Computed values

[r2SCAN+rVV10//rev-vdW-DF2] reaction Ni(CH2CHCH2)(Cp)* + H* → Ni(CH2CHCH2)* + CpH* on Ni/Si-terminated NiSi(010) (axes b < a < c) (remark: the same calculation in rev-vdW-DF2 missed its lab check; the path may rise further; only an estimate, as no saddle converged): activation barrier from the separately adsorbed reactants = 0.90 eV
[DFT-r2SCAN] gallium arsenide (F-43m, cubic), P_Ga at the As core of the 90° Shockley partial dislocation, Burgers vector 1/6⟨112⟩, line along ⟨110⟩, glide plane (111), core structure: glide set, with the double-period reconstruction, one defect per 16.0 Å of line (remark: this method missed its lab check in Si; the core shifts or is rebuilt, so it depends on the defects' spacing; includes the potential of a charged line, which depends on the cell): binding energy to the dislocation (positive if they attract, Fermi level at mid-gap, charge -1 at the core and +2 in the bulk) = 1.26 eV
[B2GP-PLYP-D3(BJ)//ωB97X-D3(BJ)] the gas-phase dissociative ionization e⁻ + FeCpH(CO)2 → FeCp(CO)2⁺ + H + 2 e⁻ (remark: not checked against measurements): thermochemical threshold energy at 0 K = 10.56 eV
[DFT-HSE06] rutile SnO2 (P42/mnm), Ga on Sn's site, charge 0, spin 1/2, about C2v symmetry, nucleus: Sn with 6 O at 2.05 to 2.09 Å, 4.75 Å from the atom with the most spin (remark: the isotropic part lacks core polarization): principal ¹¹⁹Sn hyperfine value (smallest in size) = 11.3 MHz, principal ¹¹⁹Sn hyperfine value (middle in size) = 11.3 MHz, principal ¹¹⁹Sn hyperfine value (largest in size) = 12.6 MHz
[dielectric-dependent range-separated hybrid r2SCAN] nitrogen atom replacing selenium in a free-standing 2H-WSe₂ monolayer (remark: such values missed their lab check): transition level above valence band (0/-1) = 1.10 eV, transition level below conduction band (0/-1) = 1.47 eV, transition level relative to the vacuum level (0/-1) = -4.66 eV
[transition-state theory on rev-vdW-DF2//r2SCAN+rVV10] bare W(110), reaction Mo(C6H6)2 → C12H11Mo* + H* (by C-H scission) at a full inhibitor layer of butanethiol (bound by BuSH → C4H9* + S* + ½ H2; 2.7 per nm²), less one molecule per cell,, 1.48 nm² cell, gas at 10 Pa (remark: not checked against measurements; a higher saddle may lie on the way; a spectator ligand has slipped on or left its metal; an unconfirmed saddle; other bonds change too; the inhibitors move aside, over an unknown barrier; with estimated vibrations): log10 of the reverse rate constant in s⁻¹ (250 °C) = 6.7
[DFT-r2SCAN] amorphous indium gallium zinc oxide with an atomic ratio of In:Ga:Zn = 2:2:1, O atom (bonded to 1 In, 2 Ga and 1 Zn; 2.56 Å from the defect) at interstitial H (charge +1; as a hydroxyl; nearest metals Ga at 2.3 Å, Ga at 2.3 Å, Zn at 2.4 Å, Zn at 2.5 Å and In at 2.6 Å) (remark: not checked against measurements; a learned potential made the glass; includes a lasting rearrangement of the glass; without the cell's charged background, about 0.2 eV higher per unit of positive charge; with the core hole its sign may differ): initial-state O 1s binding-energy shift (relative to its element's mean in the defect-free film) = 0.09 eV, initial-state O 1s binding-energy shift (relative to the same atom without the defect) = -0.08 eV
[transition-state theory on HSE06-D3(BJ)//r2SCAN+rVV10 with a CCSD(T) cluster correction] Si(100)-(2×1) surface with one NH₂ and one H per dimer (all NH₂ on the same side of the dimer row), etch step (*Si)2(*SiH)Si(NH2) + HF(g) + H2O(g) → (*Si)2(*SiH)SiF + H2O(g) + NH3(g) (HF replacing NH2, with H2O as the proton's relay), simulation cell of 1.18 nm² (remark: r2SCAN+rVV10 missed its lab check on barriers): log10 of the rate constant of crossing the barrier in s⁻¹ (from the adsorbed state, 25 °C) = 1.6, log10 of the rate constant of crossing the barrier in s⁻¹ (from the adsorbed state, 250 °C) = 6.3, log10 of the rate constant of crossing the barrier in s⁻¹ (from the adsorbed state, 600 °C) = 8.8
[ωB97M-V//PBE0-D3(BJ)] gaseous Cr(CO)5(OH2) (remark: a structure keeps a stray imaginary mode): ground-state spin multiplicity = 1
[RPBE//rev-vdW-DF2] H atom transfer from adsorbed CH₃C to the Si-terminated TaSi₂(10-12) surface, leaving CH₂C*: activation barrier from the adsorbed reactant = 1.02 eV
[PBE0-D3(BJ)//ωB97X-D3(BJ)] the gas-phase dissociative ionization e⁻ + InH2Et → InH2⁺ + C2H5 + 2 e⁻ (remark: not checked against measurements): thermochemical threshold energy at 0 K = 9.08 eV
[LC-ωPBE-D3(BJ)/SMD//B3LYP-D4] Si(OSiH₃)(OH)₂-OSiH₃ + 2 HF reaction (aqueous, Si-O cleavage, SiO₂ cluster model), explicit solvation by 3 extra waters, 1 molar etchant in preassociated form, associative channel (remark: this method missed its lab check; in ωB97M-V/SMD it lies below a neighboring minimum, so is no barrier from that side): Gibbs energy of the second transition state relative to the separated reactants (H transfer, 25 °C) = 44.5 kJ/mol
[ωB97M-V//PBE0-D3(BJ)] gas-phase reaction SiBr4 + H2O → SiBr3(OH) + HBr: reaction enthalpy at 298 K = -23.7 kJ/mol, Gibbs energy of reaction at 298 K and 1 bar = -30 kJ/mol, Gibbs energy of reaction at 500 K and 1 bar = -35 kJ/mol, Gibbs energy of reaction at 700 K and 1 bar = -40 kJ/mol
[harmonic transition-state theory on RPBE//rev-vdW-DF2] the reaction HF* → F* + H* on Mo(110) precovered with 10.7 F per nm², 1.12 nm² cell (remark: the layer rearranges into a higher form than its reference, and a lower one may exist; the layer has a lower arrangement that the search missed): log10 of the backward rate constant in s⁻¹ (300 °C, per site at unit coverages) = -0.4
[r2SCAN on r2SCAN+rVV10 geometries] a-SiO₂ functionalized with OH at 4.1 groups/nm², surface Si atom (bonded to 3 O, and to F of the adsorbate; 1.2 Å below the adsorbate-free surface's top heavy atom) beside reacted BF3 (split into BF2 (on O) and F (on Si)), surface coverage 0.69 nm⁻² (remark: one small patch, and a learned potential made the glass; the surface is metastable, as it has a lower form; other products may be lower): Bader charge of Si (ground state) = 3.24 e, Bader charge of Si (with the core hole, counting its charge) = 3.53 e
[rev-vdW-DF2 with spin-orbit coupling] 4-layer WS₂ with AbA BcB CbC AcA stacking, stacking written from the bottom layer up, anion sites capitalized (remark: not checked against measurements): valence band maximum relative to the vacuum above (at Γ) = -5.331 eV, share of the valence band maximum on layer 1 from the bottom = 9 %, share of the valence band maximum on layer 2 from the bottom = 41 %, share of the valence band maximum on layer 3 from the bottom = 41 %, share of the valence band maximum on layer 4 from the bottom = 9 %, conduction band minimum relative to the vacuum above (at 0.53 of the way from Γ to K) = -4.290 eV
[DFT-r2SCAN] low-density a-InGaZnO₄ model with ρ = 4.75 g·cm⁻³, O atom (bonded to 2 In and 2 Zn; 3.27 Å from the defect) at an O vacancy holding one H (charge +1; as H on metal; the missing O was bonded to 3 In; nearest metals In at 2.0 Å, In at 2.2 Å, In at 2.3 Å, Ga at 3.2 Å and Zn at 3.6 Å) (remark: not checked against measurements; a learned potential made the glass; without the cell's charged background, about 0.2 eV higher per unit of positive charge; with the core hole its sign may differ): initial-state O 1s binding-energy shift (relative to its element's mean in the defect-free film) = 0.02 eV, initial-state O 1s binding-energy shift (relative to the same atom without the defect) = 0.14 eV
[HSE06 ΔSCF on r2SCAN geometries] HfZrO4 (Pc), vacancy of Zr, polar orthorhombic phase, Hf and Zr in alternate (001) planes, charge -4, atom: O with 1 Hf at 1.97 Å and 1 Zr at 1.98 Å, 2.2 Å from the defect (remark: such values missed their lab check): core-level O 1s binding-energy shift (relative to the same site in the perfect crystal) = -1.50 eV, core-level O 1s binding-energy shift (relative to the mean over O's sites in the perfect crystal) = -1.73 eV
[PBEsol with a finer k-mesh on r2SCAN+rVV10 geometries] MFM capacitor at 0 V (ferroelectric: tetragonal P4mm KNbO₃ (001), both electrodes: Rh (001)), 17 cation planes thick, ending in KO, fcc Rh strained to fit the film, abrupt single-domain model (remark: the same calculation in HSE06 missed its lab check; a band edge is near the Fermi level in r2SCAN+rVV10, so carriers may spill into the film): electron barrier (interface that the polarization points away from) = 0.62 eV, electron barrier (interface that the polarization points toward) = 0.06 eV, hole barrier (interface that the polarization points away from) = 0.93 eV, hole barrier (interface that the polarization points toward) = 1.49 eV
[ωB97M-V//ωB97X-D3(BJ)] gas-phase dissociative ionization e⁻ + NMe2 → MeN=CH2⁺ + H + 2 e⁻, parent molecule: dimethylaminyl radical (remark: not checked against measurements): thermochemical threshold energy at 0 K = 10.44 eV
[scalar-relativistic LDA] free pair of neutral silicon and barium atoms, b = 0 trajectory on the lowest electronic state found, as a function of relative translational energy (remark: not checked against measurements): distance of closest approach (at 1000 eV) = 0.563 Å, distance of closest approach (at 3000 eV) = 0.3788 Å
[r2SCAN with half a core hole] amorphous In-Ga-O with In:Ga = 1:1, O atom (of a hydroxyl; neighbours Ga at 1.96 Å (which has 5 O), In at 2.09 Å (6 O); H at 1.008 Å; 1.01 Å from the defect) at interstitial H (charge +1; as a hydroxyl; nearest metals Ga at 2.5 Å, Ga at 2.7 Å, In at 2.7 Å, In at 2.7 Å and Ga at 2.8 Å) (remark: such values missed their lab check; a learned potential made the glass): shift of the onset of the O K-edge absorption (relative to the same atom without the defect) = 1.96 eV, shift of the centroid of the O K-edge absorption (relative to the same atom without the defect) = 1.90 eV
[HISS] interstitial O in amorphous Ga-Zn oxide (Ga:Zn = 5:1), at a site where it rests at charge 0 as a peroxide ion, with O bonded to Ga at 2.06 Å, Ga at 2.07 Å, and O bonded to Ga at 1.93 Å, Ga at 2.06 Å (remark: a learned potential made the glass; not checked against measurements, and a related check on crystals missed; one site in one model): transition level below conduction band (0/-2) = 2.09 eV, transition level above valence band (0/-2) = 2.21 eV
[LC-ωPBE-D3(BJ)/SMD//B3LYP-D4] Ga–As bond cleavage in GaCl₂(H₂O)-AsH₂ (a cluster model of GaAs) by HF in aqueous solution, 1 M etchant, 3 more waters treated explicitly, bond from the metal to the incoming group forms first (remark: this method missed its lab check; the change with temperature is unreliable; the metal has fewer neighbors than in many solids, so may react far more easily than its film; the metal may hold too few waters; ωB97M-V's barriers on metals are below measured ones): log10 of the Eyring rate per bond in s⁻¹ (80 °C, 1 mol/L of etchant) = 6.1
[ωB97M-V//ωB97X-D3(BJ)] gas-phase ion-pair formation e⁻ + SnH(OMe) → Sn(OMe)⁺ + H⁻ + e⁻ (remark: not checked against measurements): thermochemical threshold energy at 0 K = 8.33 eV
[scalar-relativistic ωB97M-V] free pair of neutral vanadium and cobalt atoms, zero of energy at infinitely separated atoms, lowest electronic state obtained (remark: not checked against measurements): interaction energy (1.8 Å apart) = 0.152 eV
[PBEsol ΔSCF on r2SCAN+rVV10 geometries] a-Al₂O₃ (7.2 F/nm²), F atom (bonded to 2 Al of the surface) of reacted XeF2 (split into Xe (with no bond to the surface) and 2 × F (on Al)), surface coverage 0.90 nm⁻² (remark: its lab check passed, but had no case like this; one small patch, and a learned potential made the glass; the surface is metastable, as it has a lower form; other products may be lower): core-level F 1s binding energy (from the vacuum level of the adsorbate-free surface, calibrated to one measured line) = 694.70 eV
[ωB97X-D3(BJ)] gaseous TeOF4, name: tetrafluorooxotellurium: Hirshfeld charge on the Te atom = 0.97 e, Hirshfeld charge on the O atom = -0.33 e, least positive Hirshfeld charge on one F atom = -0.18 e, most positive Hirshfeld charge on one F atom = -0.14 e
[r2SCAN+rVV10] a free-standing (011) film of 8 cation layers cut from antipolar orthorhombic (Pbca) ZrO2, indexed on a 10.1 × 5.3 × 5.1 Å cell, bare (remark: not checked against measurements): surface stress along the cell's 7.32 Å edge (positive if tensile) = 5.33 N/m, surface stress perpendicular to the cell's 7.32 Å edge (positive if tensile) = -0.57 N/m, magnitude of the shear surface stress along the cell's 7.32 Å edge = 1.63 N/m
[TASK] SrAg₅ (P6/mmm, hexagonal) (remark: not checked against measurements): ballistic conductance per area (across the (0001) plane) = 0.776 ×10¹⁵ S/m², ballistic conductance per area (across the (10-10) plane) = 0.491 ×10¹⁵ S/m², ballistic conductance per area (across the (11-20) plane) = 0.499 ×10¹⁵ S/m², ballistic conductance per area (across the (10-11) plane) = 0.680 ×10¹⁵ S/m², ballistic conductance per area (mean over all planes) = 0.606 ×10¹⁵ S/m²
[r2SCAN+rVV10 on rescaled PBEsol geometries] (501)-oriented rhodium surface (Fm-3m, cubic), unreconstructed (100) vicinal (remark: not checked against measurements): work function = 4.94 eV; vs experiment: Rh (fcc, Fm-3m): work function 4.8 eV (photoelectric)
[PBE0-D3(BJ)/SMD//B3LYP-D4 with 12 explicit outer waters] reaction of [Ti(OH)₄(H₂O)₂] with H₂NSO₃⁻ and H⁺ in water to give [Ti(H₂NSO₃)(OH)₃(H₂O)₂] and H₂O, ligand, in any protonation state: sulfamate (remark: not checked against measurements, and ωB97M-V/SMD's mean absolute error on binding constants is 1.8 log units): log10 of the equilibrium constant at 25 °C = 6.9